Calculated properties

Compound; Method; d(ad–Ru), shortest, most stable site [Å]; h_ad at the global-minimum site (zero at the clean surface's outermost atom) [Å]; Bader partial charge at the energetically preferred site [e]; Absolute value of the Hirshfeld-projected spin moment on the adatom, most stable site [μB]
a single H adatom on Ru(10-10); GGA-PBEsol; 1.86; 0.92; -0.23; 0.00